Calculated properties

With SevenNet-0 (machine-learned potential), we obtain for Sr3HfTi2O9 [Cmmm] a formation energy of -3.25 eV/atom.
Calculations on CuIn3 [Pm-3m] with MACE-MPA-0 (machine-learned potential) yield a formation energy of 0.18 eV/atom.